First-principles data

Formula & Symmetry & Method & Remark & Magnetization M [μB per atom] \\
\hline
hexagonal KSrP & P-62m & r2SCAN & - & 0.00 \\
KNaTe3 & Pmmn & r2SCAN+rVV10 & - & 0.00 \\
MgHgBr2 & R-3m & r2SCAN+rVV10 & - & 0.00 \\
orthorhombic TlCuThTe3 & Cmcm & PBEsol & - & 0.00 \\
monoclinic ThTa2O7 & C2/m & r2SCAN & - & 0.00 \\
BaPtAs & P-6m2 & PBEsol & - & 0.00 \\
hexagonal Ba2Au3Zn & P-6m2 & PBE & - & 0.00 \\
orthorhombic BaNiHfSe3 & Cmcm & r2SCAN+rVV10 & - & 0.00 \\
AuSbTe & Pc & r2SCAN+D4 & - & 0.00 \\
cubic LiMgPtAs & F-43m & r2SCAN & - & 0.00 \\
rhombohedral K2Pb(OH)6 & R-3 & r2SCAN+rVV10 & - & 0.00 \\
tetragonal CaPdN & P4/mmm & r2SCAN & - & 0.00 \\
trigonal Lu2O2Te & P-3m1 & r2SCAN & - & 0.00 \\
orthorhombic PdIn2Te3 & Immm & PBEsol & - & 0.00 \\
trigonal ScHg4H3 & P3m1 & r2SCAN+rVV10 & - & 0.00 \\
orthorhombic Pm3SnSe2 & Immm & r2SCAN+rVV10 & 4f moments left out & 0.00 \\
rhombohedral ordered Mg0.5Cd0.5Br2 & R-3m & optB86b-vdW & - & 0.00 \\
TlI3 & R-3m & r2SCAN+rVV10 & - & 0.00 \\
monoclinic Na3Y2Rh9O18 & C2/m & r2SCAN & - & 0.00 \\
monoclinic KPO2Br2 & C2/c & r2SCAN+rVV10 & - & 0.00 \\
CaNiN & P4/mmm & PBEsol & - & 0.00 \\
CaCuSb2 & P4/nmm & r2SCAN+rVV10 & - & 0.00 \\
tetragonal CsAlCl4 & I4_1/a & r2SCAN+rVV10 & - & 0.00 \\
orthorhombic Rb2Se & Pnma & r2SCAN & - & 0.00 \\
tetragonal BeO & P4_2/mnm & r2SCAN & - & 0.00 \\
tetragonal In2GaAl5As8 & P-42m & r2SCAN+rVV10 & - & 0.00 \\
hexagonal Sc(IO3)3 & P6_3 & r2SCAN & - & 0.00 \\
tetragonal ThBiAs & P4/nmm & r2SCAN & - & 0.00 \\
inverse spinel MgIn2S4 & Imma & r2SCAN+rVV10 & - & 0.00 \\
Ge3Te2Se & P3m1 & r2SCAN+D4 & - & 0.00 \\
rhombohedral CsBiF6 & R-3 & r2SCAN & - & 0.00 \\
orthorhombic ScMn2 & Cmcm & r2SCAN & - & 0.02 \\